Simulation summary

1. Si: silicon with 1 Ge and 1 Sb added, and 3 Si removed, in charge state −1, structure ca1f9a: PBEsol relative energy (starting structure = 0) -1.14 eV